Calculated properties

Arsenic incorporated on the sulfur sublattice (5-fold site) in SrSnS3 (Cmcm) (1 in 18) was studied in DFT-PBEsol (remark: doubtful: it relaxed to a cell whose proportions differ from the given one's by over 8%), where its total spin magnetic moment of the cell equals 0.573 μ_B and its largest local magnetic moment (spin contribution) equals 0.224 μ_B.
Lead incorporated on the bismuth sublattice (site 2 of 2) in ScBi2InO6 (R3) (1 in 8) was studied in DFT-HSE06, where its energy of substitution equals 1.39 eV.